[r2SCAN molecular dynamics] amorphous HfO2 with 6.7 OH per nm², then modified (added HCl: 5.0 per nm²), recoil ejection of HfCl3 from the surface, kick along the outward normal to the group HfCl3 as a whole with ligands that it shared with its neighbours, which has 4 Hf-O and 1 Cl-Hf bonds to the surface and whose Hf lies 1.85 Å below the highest atom, 1.19 nm² cell at 0 K, one trajectory after a recoil of 8.154 eV, the departing fragment being the kicked atoms with any ligands that hung on them, less any that have broken away (remark: may be off, as the trajectory didn't conserve energy well; a learned potential made the glass): force pulling the departing fragment back at t = 360.56 fs = 0.36 eV/Å, force pulling the departing fragment back at t = 455.29 fs = -0.05 eV/Å
[r2SCAN molecular dynamics] α-quartz (SiO2) (0001) with 9.7 geminal SiOH/nm², 0.7 OH/nm² replaced by Cl, recoil ejection of SiCl(OH) from the surface, single trajectory, 21.83 eV kick to the whole SiCl(OH) group along the outward normal (2 Si-O surface bonds, Si 1.60 Å below the topmost atom), 1.44 nm² cell at 0 K, fragment taken as the kicked atoms with the ligands they carried, less any lost on the way: force pulling the departing fragment back at t = 91.42 fs = 1.26 eV/Å